formula; case; functional; remark; result
amorphous In-Ga-Zn oxide (In:Ga:Zn = 1:4:1); "Ga atom (bonded to 5 O; 3.77 Å from the defect) at an O vacancy (charge +2; the missing O was bonded to 2 Ga and 1 Zn; nearest metals Ga at 1.6 Å, Ga at 2.4 Å, Zn at 2.7 Å, Ga at 3.0 Å and Ga at 3.5 Å)"; LAK on r2SCAN geometries; "such values missed their lab check; a learned potential made the glass; includes a lasting rearrangement of the glass"; quadrupole coupling C_Q of ⁷¹Ga -12.0 MHz
non-crystalline In-Ga oxide of metal composition In:Ga = 1:5; "Ga atom (neighbours O at 1.85, 1.85, 1.87 and 1.87 Å; nearest metal Ga at 3.07 Å; 2.13 Å from the defect) at an O vacancy (charge +2; the missing O was bonded to 3 Ga; nearest metals Ga at 1.6 Å, Ga at 2.0 Å, Ga at 2.1 Å, In at 2.9 Å and Ga at 3.6 Å)"; LAK on r2SCAN geometries; "such values missed their lab check; a learned potential made the glass"; "quadrupole coupling C_Q of ⁷¹Ga 24.9 MHz; field-gradient asymmetry η 0.04"
non-crystalline Ga-Zn oxide of metal composition Ga:Zn = 1:2; "Ga atom (bonded to 5 O; 3.90 Å from the defect) at an O vacancy holding one H (charge +1; as H on metal; the missing O was bonded to 2 Ga and 1 Zn; nearest metals Zn at 1.9 Å, Ga at 2.0 Å, Ga at 2.4 Å, Zn at 3.2 Å and Ga at 3.3 Å)"; HSE06 on r2SCAN geometries; "such values missed their lab check; a learned potential made the glass"; quadrupole coupling C_Q of ⁷¹Ga -20.8 MHz
a-In–Ga–Zn–O with cation ratio In:Ga:Zn = 2:3:1; "Ga atom (bonded to 4 O; to 5 O without the defect; 2.68 Å from the defect) at interstitial H (charge +1; as a hydroxyl; nearest metals Ga at 2.4 Å, Ga at 2.7 Å, Ga at 2.7 Å, Ga at 3.4 Å and In at 3.5 Å)"; HSE06 on r2SCAN geometries; "such values missed their lab check; a learned potential made the glass"; quadrupole coupling C_Q of ⁷¹Ga 24.0 MHz
non-crystalline Ga-Zn oxide of metal composition Ga:Zn = 2:1; Ga atom (bonded to 5 O at 1.84 to 2.02 Å), defect-free, quenched sample 7; HSE06 on r2SCAN geometries; "such values missed their lab check; a learned potential made the glass"; quadrupole coupling C_Q of ⁷¹Ga -18.0 MHz
amorphous Ga-Zn oxide (Ga:Zn = 1:1); "Ga atom (bonded to 4 O; 4.00 Å from the defect) at an O vacancy with one H 2.4 Å away (charge -1; as H on metal; the missing O was bonded to 1 Ga and 2 Zn; the metals nearest to the vacant site are Ga at 1.4 Å, Zn at 1.6 Å, Zn at 1.7 Å, Ga at 3.3 Å and Ga at 3.4 Å)"; r2SCAN meta-GGA; "such values missed their lab check; a learned potential made the glass; metals trap two of the electrons"; "quadrupole coupling C_Q of ⁷¹Ga -12.9 MHz; field-gradient asymmetry η 0.83"
non-crystalline In-Ga oxide of metal composition In:Ga = 1:2; Ga atom (bonded to 5 O at 1.88 to 2.06 Å), defect-free, quenched sample 7; HSE06 on r2SCAN geometries; "such values missed their lab check; a learned potential made the glass"; quadrupole coupling C_Q of ⁷¹Ga 16.0 MHz
non-crystalline Ga-Zn oxide of metal composition Ga:Zn = 5:1; "Ga atom (bonded to 4 O; 3.32 Å from the defect) at an O vacancy holding one H (charge -1; as H on metal; the missing O was bonded to 3 Ga; nearest metals Ga at 1.5 Å, Ga at 1.5 Å, Ga at 1.8 Å, Ga at 3.3 Å and Ga at 3.5 Å)"; HSE06 on r2SCAN geometries; "such values missed their lab check; a learned potential made the glass; metals trap two of the electrons"; quadrupole coupling C_Q of ⁷¹Ga 27.8 MHz
a-In–Ga–Zn–O with cation ratio In:Ga:Zn = 1:2:1; "Ga atom (bonded to 5 O; 3.22 Å from the defect) at an O vacancy with one H 3.5 Å away (charge -1; as H on metal; the missing O was bonded to 1 In and 2 Ga; the metals nearest to the vacant site are In at 1.5 Å, Ga at 1.7 Å, In at 2.6 Å, Ga at 2.9 Å and Ga at 3.2 Å)"; LAK on r2SCAN geometries; "such values missed their lab check; a learned potential made the glass; metals trap two of the electrons, and in HSE06 such forms are almost never as stable as charge +1"; quadrupole coupling C_Q of ⁷¹Ga 6.2 MHz
non-crystalline In-Ga oxide of metal composition In:Ga = 1:1; "Ga atom (bonded to 4 O; 3.76 Å from the defect) at interstitial H (charge +1; as a hydroxyl; nearest metals Ga at 2.4 Å, Ga at 2.4 Å, In at 2.8 Å, In at 2.9 Å and Ga at 3.0 Å)"; LAK on r2SCAN geometries; "such values missed their lab check; a learned potential made the glass; includes a lasting rearrangement of the glass"; quadrupole coupling C_Q of ⁷¹Ga 17.7 MHz
a-In–Ga–Zn–O with cation ratio In:Ga:Zn = 1:1:4; "Ga atom (bonded to 4 O; 3.47 Å from the defect) at interstitial H (charge +1; as a hydroxyl; nearest metals Zn at 2.4 Å, Ga at 2.4 Å, Zn at 2.6 Å, In at 2.7 Å and Ga at 2.8 Å)"; r2SCAN meta-GGA; "such values missed their lab check; a learned potential made the glass; includes a lasting rearrangement of the glass"; "quadrupole coupling C_Q of ⁷¹Ga 16.5 MHz; field-gradient asymmetry η 0.40"
a-InGaZnO4 (cooling rate 3 K/ps); "Ga atom (bonded to 4 O; 2.92 Å from the defect) at interstitial H (charge +1; as a hydroxyl; nearest metals Ga at 2.5 Å, In at 2.7 Å, Ga at 2.9 Å, In at 3.1 Å and Zn at 3.1 Å)"; HSE06 on r2SCAN geometries; "such values missed their lab check; a learned potential made the glass"; quadrupole coupling C_Q of ⁷¹Ga 20.9 MHz
amorphous In-Ga-Zn oxide (In:Ga:Zn = 3:2:1); "Ga atom (bonded to 4 O; 3.65 Å from the defect) at interstitial H (charge -1; as a hydroxyl; nearest metals Ga at 2.5 Å, In at 2.7 Å, In at 2.9 Å, In at 2.9 Å and In at 3.0 Å)"; LAK on r2SCAN geometries; "such values missed their lab check; a learned potential made the glass; it may ionize in a larger cell; metals trap two of the electrons, and in HSE06 such forms are almost never as stable as charge +1; includes a lasting rearrangement of the glass"; quadrupole coupling C_Q of ⁷¹Ga -13.7 MHz
non-crystalline In-Ga oxide of metal composition In:Ga = 2:1; "Ga atom (bonded to 4 O; 3.94 Å from the defect) at an O vacancy (charge +2; the missing O was bonded to 4 In; nearest metals In at 1.8 Å, In at 2.3 Å, In at 2.5 Å, In at 2.8 Å and Ga at 3.5 Å)"; HSE06 on r2SCAN geometries; "such values missed their lab check; a learned potential made the glass; includes a lasting rearrangement of the glass"; quadrupole coupling C_Q of ⁷¹Ga 23.4 MHz
amorphous In-Ga-Zn oxide (In:Ga:Zn = 1:3:6); Ga atom (bonded to 4 O at 1.77 to 1.89 Å), defect-free, quenched sample 6; r2SCAN meta-GGA; "such values missed their lab check; a learned potential made the glass"; "quadrupole coupling C_Q of ⁷¹Ga -19.4 MHz; field-gradient asymmetry η 0.47"
Ga2O3 (amorphous); Ga atom (bonded to 6 O at 1.89 to 2.25 Å), defect-free, quenched sample 7; r2SCAN meta-GGA; "such values missed their lab check; a learned potential made the glass"; "quadrupole coupling C_Q of ⁷¹Ga -17.2 MHz; field-gradient asymmetry η 0.38"
a-In–Ga–Zn–O with cation ratio In:Ga:Zn = 1:3:2; "Ga atom (neighbours O at 1.88, 1.90, 1.98, 1.99 and 2.08 Å; nearest metal Ga at 2.95 Å; 2.54 Å from the defect) at interstitial H (charge +1; as a hydroxyl; nearest metals Ga at 2.5 Å, Ga at 2.5 Å, Ga at 3.3 Å, Zn at 3.4 Å and Ga at 3.5 Å)"; r2SCAN meta-GGA; "such values missed their lab check; a learned potential made the glass"; "quadrupole coupling C_Q of ⁷¹Ga -13.1 MHz; field-gradient asymmetry η 0.62"